crystal	space group	theory	remark	highest LO frequency of the IR-active modes [1/cm]	measured
cubic MnCo<sub>3</sub>S<sub>4</sub>	#215	r2SCAN+U and HSE06	-	360	-
monoclinic ordered Hf<sub>0.5</sub>Ti<sub>0.5</sub>S<sub>2</sub>	#10	r2SCAN and r2SCAN+rVV10	-	364	-
orthorhombic AgTmSe<sub>2</sub>	#19	r2SCAN	-	208	-
orthorhombic In<sub>2</sub>BaTe<sub>2</sub>Se<sub>2</sub>	#66	r2SCAN and r2SCAN+rVV10	-	220	-
groutite (MnO<sub>2</sub>H)	-	r2SCAN+U and HSE06	-	3115	-
elpasolite ErNaRb<sub>2</sub>F<sub>6</sub>	-	r2SCAN	has imaginary modes	475	-
monoclinic ReO<sub>2</sub>F<sub>3</sub>	#14	r2SCAN and r2SCAN+rVV10	-	1080	-
w-BAs	-	r2SCAN	-	699	BAs (zinc blende, F-43m): zone-centre LO phonon = 714 cm⁻¹ (Raman scattering)
rhombohedral TaY<sub>6</sub>O<sub>12</sub>	#148	r2SCAN and PBEsol	-	584	-
monoclinic Mg<sub>2</sub>BaSi<sub>2</sub>O<sub>7</sub>	#15	r2SCAN	-	1059	-
tetragonal Bi<sub>2</sub>Sr<sub>2</sub>Ba<sub>2</sub>O	#139	r2SCAN and r2SCAN+rVV10	-	284	-
monoclinic Ga<sub>2</sub>Te<sub>2</sub>Se	#9	r2SCAN and r2SCAN+rVV10	-	258	-